Computed values

Q: What does r²SCAN give for Si (Fd-3m, cubic) (pulled along [111] under a steady isostatic pressure of 8 GPa, otherwise free to deform, stress and strain zeroed after pressurization)?
A: The true axial stress σ_t under 1% tensile strain is 2.14 GPa, the true axial stress σ_t under 2.5% tensile strain is 5.29 GPa, the true axial stress σ_t under 5% tensile strain is 10.4 GPa, the true axial stress σ_t under 7.5% tensile strain is 15.3 GPa, the true axial stress σ_t under 10% tensile strain is 19.7 GPa and the true axial stress σ_t under 12.5% tensile strain is 23.6 GPa.

Q: What does r²SCAN give for an O atom (bonded to 4 Zn; 3.88 Å from the defect) at interstitial H (charge -1; as a hydroxyl; nearest metals Zn at 2.3 Å, Zn at 2.3 Å, In at 2.5 Å, Zn at 2.6 Å and Zn at 2.6 Å) in amorphous In-Zn-O with In:Zn = 1:5 (remark: such values missed their lab check; a learned potential made the glass; it may ionize in a larger cell; metals trap two of the electrons, and in HSE06 such forms are almost never as stable as charge +1; includes a lasting rearrangement of the glass)?
A: The electric quadrupole coupling constant C_Q of the O-17 nucleus is 2.85 MHz and the EFG asymmetry parameter η is 0.41.